Simulation summary

According to r²SCAN, LiY₄Mg₃ intermetallic (space group R3̄m, no. 166) has an incompressibility of 40 GPa.
According to r²SCAN, Zr6AlC4 (space group Cmcm) (remark: the magnetic order is undecided) has a magnetic moment per atom of 0.03 μB/atom.
At the HSE06 level, Ga₃CuP₂Se₂ (space group P4̄m2, no. 115) shows a calculated E_g of 1.55 eV.
At the r2SCAN+U level, GeV3O9 (space group P4212) shows a volumetric mass density of 3.59 g/cm^3 and a ΔE vs. competing phases of 77 meV/atom.
At the Meep, on r2SCAN level, Heusler FeCo₂Ge (space group Fm3̄m, no. 225) shows a wire-grid polarizer extinction ratio at 193 nm of 26.8 dB and a WGP transmittance at 193 nm of 29 %.
At the r2SCAN+rVV10 level, MgSHI (space group P6₃mc, no. 186) shows a G of 12 GPa and an elastic modulus of 31 GPa.
At the r2SCAN+rVV10 level, the (111) surface plane of tungsten silicide W₂Si (space group I4/mcm, no. 140) shows a surface energy per unit area of 3.11 J/m2.
According to r²SCAN, the copper chromium titanium sulfide CuCrTiS₄ (space group Imma, no. 74) has a volumetric mass density of 3.95 g/cm^3, a ΔE vs. competing phases of -15 meV/atom, an E_coh per atom of 4.56 eV per atom and a density of states at the Fermi energy of 0.03 per eV per atom. Experimentally, CuCrTiS4 (spinel, Fd-3m) has a density of 3.93 g/cm³ (X-ray density).